Calculated properties

At the r2SCAN ΔSCF on r2SCAN+rVV10 geometries level, a surface Ir atom (bonded to 9 Ir, and to F of the adsorbate; 1.2 Å below the adsorbate-free surface's top heavy atom; one of 2 alike) beside reacted F2 (split into 2 × F (on Ir)) on 0.25 ML O(fcc)/Ir(111)-(2×2) (at a coverage of 0.98/nm²) (remark: its lab check passed, but had no case like this; other products may be lower) shows an Ir 4f7/2 core-level binding energy (CLBE, Fermi-level reference, aligned to one measured peak) of 60.82 eV, an Ir 4f7/2 BE shift from the substrate signal of 0.01 eV, an initial-state part of BE(Ir 4f7/2) − BE(substrate Ir 4f7/2) of 0.01 eV and a ΔBE_final(Ir 4f7/2) vs. substrate peak of 0.00 eV.